Calculated properties

compound & symmetry & system & functional & mean distance to the closest neighbouring atom [angstrom] & mean bond length between the Hf site and its 4 nearest neighbours [angstrom] \\
\hline
rhombohedral HfSiC2 & R3m & keeping the TiSiC2 lattice & DFT-PBE & 1.903 & 2.068 \\